Simulation summary

With r²SCAN+rVV10//rev-vdW-DF2, we obtain for the surface step CH$_2$C(C)CH* + O* → CHC(C)CH* + OH* on the (111) face of molybdenum (remark: the same calculation in rev-vdW-DF2 missed its lab check) an activation energy relative to the separately adsorbed reactants of 1.72 eV.
With optB88-vdW//rev-vdW-DF2, we obtain for the reaction (EtCp)* + O* → cyclo[C(CHCH3)CHCHCHCH]* + OH* on Ru(10-11) (remark: the same calculation in rev-vdW-DF2 missed its lab check) an activation energy relative to the separately adsorbed reactants of 1.25 eV.
Calculations on the surface step CH$_3$* + O* → CH$_2$* + OH* on the (111) face of rhodium with RPBE//rev-vdW-DF2 yield an activation energy relative to the separately adsorbed reactants of 1.37 eV.
With optB88-vdW//rev-vdW-DF2, we obtain for the reaction Ir(EtCp)(chd)* + O* → Ir(cyclo[CH2CHCHCHCHCH])(EtCp)* + OH* on Ir(111) (chd: 1,3-cyclohexadiene) (remark: the same calculation in rev-vdW-DF2 missed its lab check) an activation energy relative to the separately adsorbed reactants of 1.26 eV.